yttrium molybdenum oxide Y<sub>2</sub>MoO<sub>6</sub> (P2<sub>1</sub>2<sub>1</sub>2<sub>1</sub>, No. 19) / r²SCAN / formation enthalpy -3.17 eV atom⁻¹
Ti5NbC3 (C2/m) / r²SCAN / formation enthalpy -0.71 eV atom⁻¹
silver bismuth tungsten selenide Ag<sub>18</sub>Bi<sub>5</sub>WSe<sub>18</sub> (P1, No. 1) / r2SCAN+rVV10 / formation enthalpy -0.14 eV atom⁻¹
barium magnesium selenide BaMg<sub>26</sub>Se<sub>27</sub> (Fm-3m, No. 225) / r2SCANh / formation enthalpy -1.51 eV atom⁻¹